compound, system, theory, remark, mean out-of-plane polar cation-anion offset in the bulk [Å]
a shorted capacitor of tetragonal (P4mm) BaTiO3 (001) between Rh-ended RhAl(001) electrodes, "17 cation planes thick, ending in BaO, CsCl-type RhAl strained to fit the film, abrupt single-domain model", r²SCAN+rVV10, not checked against measurements, 0.14